- CaN4Sn2Sr (space group P4mm): PBEsol (remark: without LO-TO splitting) highest-frequency Γ mode without LO–TO splitting 697 cm⁻¹